Task: estimate the DFT-r2SCAN result for SrCaHo2Sb2Se2 (space group No. 139).
Answer: bulk modulus 57 GPa

Task: estimate the r²SCAN+U result for Gd7Cu16WO32 (space group No. 5).
Answer: bulk modulus 172 GPa

Q: What does r²SCAN+rVV10 give for CsRbSn2I4Br2 (space group No. 4)?
A: The bulk modulus is 16 GPa.

Q: What does r²SCAN+rVV10 give for Th13O14Te12 (space group No. 129)?
A: The bulk modulus is 78 GPa.

Q: What does r²SCAN+rVV10 give for BiSb3S6 (space group P21/m)?
A: The bulk modulus is 32 GPa.

Task: estimate the DFT-PBEsol result for Ba2Y2(CN2)5 (space group No. 12).
Answer: bulk modulus 65 GPa

Q: What does DFT-r2SCAN give for MnRh2Ga2Al2 (space group R-3m)?
A: The bulk modulus is 151 GPa.

Task: estimate the DFT-r2SCAN result for MnNi2CdSn (space group No. 156).
Answer: bulk modulus 111 GPa

Task: estimate the DFT-r2SCAN result for La4Si4O13 (space group No. 2).
Answer: bulk modulus 95 GPa

Q: What does DFT-r2SCAN give for Cr3Ru2Ge2 (space group No. 123)?
A: The bulk modulus is 142 GPa.

Task: estimate the r²SCAN+rVV10 result for K2Ba3F8 (space group No. 164).
Answer: bulk modulus 48 GPa

Task: estimate the DFT-r2SCAN result for Na12V4O15(O2) (space group No. 1).
Answer: bulk modulus 47 GPa

Q: What does DFT-r2SCAN give for Ca3WO6 (space group No. 146)?
A: The bulk modulus is 119 GPa.

Task: estimate the DFT-PBEsol result for SrHf2N3 (space group No. 164).
Answer: bulk modulus 197 GPa

Q: What does DFT-r2SCAN give for LaCo12B6 (space group No. 166)?
A: The bulk modulus is 210 GPa.

Task: estimate the r²SCAN+rVV10 result for PtSiS (space group No. 198).
Answer: bulk modulus 165 GPa